According to r²SCAN, monoclinic Y4Zn2S in C2/m has an elastic modulus c44 of 34.8 GPa, an elastic modulus c55 of 43.1 GPa, an elastic modulus c66 of 57.9 GPa, an elastic modulus c15 of 1.3 GPa, an elastic modulus c25 of 3.2 GPa and an elastic modulus c35 of 2.4 GPa.

At the r2SCAN+rVV10 level, monoclinic Cr2TaTe6 in C2/m shows an elastic modulus c44 of 26.9 GPa, an elastic modulus c55 of 8.7 GPa, an elastic modulus c66 of 8.7 GPa, an elastic modulus c15 of -0.3 GPa, an elastic modulus c25 of -0.4 GPa and an elastic modulus c35 of 6.7 GPa.

According to r2SCAN+rVV10, C6H5IN2O2 in P-1 has an elastic modulus c45 of -6.1 GPa, an elastic modulus c46 of 0.2 GPa and an elastic modulus c56 of 1.7 GPa.

At the r2SCAN+rVV10 level, triclinic GeTeSe in P1 shows an elastic modulus c11 of 89.9 GPa, an elastic modulus c12 of 9.0 GPa, an elastic modulus c13 of 8.3 GPa, an elastic modulus c22 of 54.4 GPa, an elastic modulus c23 of 8.5 GPa and an elastic modulus c33 of 28.5 GPa.

According to r2SCAN+U, monoclinic AuCrO4 in P2_1/m has an elastic modulus c46 of -6.5 GPa.

At the r²SCAN level, Hf6C5 in C2/m shows an elastic modulus c44 of 167 GPa, an elastic modulus c55 of 170 GPa, an elastic modulus c66 of 163 GPa, an elastic modulus c15 of -7.8 GPa, an elastic modulus c25 of 11.4 GPa and an elastic modulus c35 of 1.6 GPa.

According to r²SCAN, Fe2Bi3 in R-3c has an elastic modulus c11 of 85.9 GPa, an elastic modulus c12 of 34.2 GPa, an elastic modulus c13 of 43.9 GPa, an elastic modulus c33 of 95.5 GPa, an elastic modulus c44 of 43.6 GPa and an elastic modulus c14 of -0.4 GPa.

At the r2SCAN+U level, Mn2ScO4 in Imma shows an elastic modulus c44 of 70.8 GPa, an elastic modulus c55 of 64.9 GPa and an elastic modulus c66 of 13.9 GPa.

At the r²SCAN level, tetragonal Zr2FeRu5B2 in P4/mbm shows an elastic modulus c11 of 410 GPa, an elastic modulus c12 of 190 GPa, an elastic modulus c13 of 145 GPa, an elastic modulus c33 of 446 GPa, an elastic modulus c44 of 125 GPa and an elastic modulus c66 of 143 GPa.

At the r²SCAN level, monoclinic K4BaGe3O9 in C2 shows an elastic modulus c11 of 81.8 GPa, an elastic modulus c12 of 33.1 GPa, an elastic modulus c13 of 36.7 GPa, an elastic modulus c22 of 91.0 GPa, an elastic modulus c23 of 31.0 GPa and an elastic modulus c33 of 77.7 GPa.

At the r²SCAN level, Sc2Ni2Au in P4/mbm shows an elastic modulus c11 of 176 GPa, an elastic modulus c12 of 115 GPa, an elastic modulus c13 of 98.2 GPa, an elastic modulus c33 of 145 GPa, an elastic modulus c44 of 49.6 GPa and an elastic modulus c66 of 46.4 GPa.

At the r2SCAN+U level, orthorhombic NiVO4 in Imma shows an elastic modulus c11 of 365 GPa, an elastic modulus c12 of 170 GPa, an elastic modulus c13 of 48.2 GPa, an elastic modulus c22 of 436 GPa, an elastic modulus c23 of 50.1 GPa and an elastic modulus c33 of 181 GPa.